DFT results

With r2SCAN, we obtain for the (11-20) surface plane of AuIn2Sn2Sb (space group R-3m, #166) (8.1 Å thin film) a surface energy of 0.37 J/m2.
Calculations on As substituting for Te (site 5 of 7) in HfZr3SeTe7 (space group Pm, #6) (1 of 14 replaced) with r²SCAN+D3(BJ) yield a lattice constant a of 6.816 Å, a lattice constant b of 3.936 Å, a lattice constant c of 13.28 Å, a mean distance from the doped site to its 3 nearest neighbours of 2.641 Å and a change in volume per atom of -1.970 %.
Calculations on InGeS3 (space group P-31m, #162) with PBEsol+D3(BJ) (remark: without LO-TO splitting) yield a highest zone-center phonon frequency of 389 cm-1.
Calculations on Pd substituting for Mo in Mo3Ir (space group Pm-3n) (1 in 24) with r2SCAN yield a substitution energy of 0.19 eV.
Calculations on the (1 0 1) surface plane of Ru2CoCuAl2 (space group P4/mmm, #123) (8.3 Å thin film) with HSE06 (remark: doubtful: it includes the strain energy of another functional's geometry) yield a surface energy of 2.42 J/m2.
Calculations on Sr2IrO4 (space group I4/mmm) with PBEsol yield a net magnetic moment of 0.01 μB/atom. When Sr2IrO4 (I41/acd) is measured, the saturation moment per atom is 0.02 μB (weak ferromagnetic net moment from canted spins).
With HISS, we obtain for the (1 0 0) surface plane of tetragonal potassium tetrahydroborate (11.6 Å thin film) an electron affinity of 0.84 eV.
Calculations on LaRh6Sn4 (space group P-6m2, #187) with HISS yield a density of states within about 0.4 eV of the Fermi level of 0.286 states/eV per atom.
With PBEsol, we obtain for the (1 0 0) surface plane of TaAsTe (space group Immm, #71) (7.1 Å thin film) a surface energy of 1.19 J/m2.
Calculations on a neutral Cu vacancy (site 1 of 2) in Cu3AsSe4 (space group Pmn21) (32-atom cell) with PBEsol yield a density of states within about 0.4 eV of the Fermi level of 0.383 states/eV per atom.
With HSE06, we obtain for MnCu2Zn6 (space group C2/m, #12) (remark: not the ground state) a density of states within about 0.2 eV of the Fermi level of 0.251 states/eV per atom, a spin polarisation near the Fermi level of -22.90 % and a largest spin moment on one atom of 4.203 μB.
With r2SCAN, we obtain for a neutral Sr vacancy (next to 6 Au and 6 Ga) in Sr3Mg2Au4Ga2 (space group P-3m1) (44-atom cell) a mean outward shift of the defect site's first shell of neighbours of -0.009 Å and a largest shift of a host atom of 0.110 Å.
Calculations on a neutral N vacancy (site 2 of 2) in Ti8CN4 (space group R-3m) (26-atom cell) with HSE06 yield a density of states within about 0.4 eV of the Fermi level of 0.422 states/eV per atom.
With r2SCAN, we obtain for a sheet of CrCl3 a net magnetic moment of 0.75 μB/atom.
Calculations on Sc3Fe2RuSi3 (space group Amm2) with PBEsol yield a mean distance from Fe to its 4 nearest neighbours of 2.434 Å.
Calculations on Sc substituting for vanadium in layered perovskite Sr2VO4 (1 of 5 replaced) with PBEsol+DMFT yield a largest lasting moment of a d shell in the paramagnet of 0.575 μB and a largest instantaneous moment of a d shell of 1.518 μB.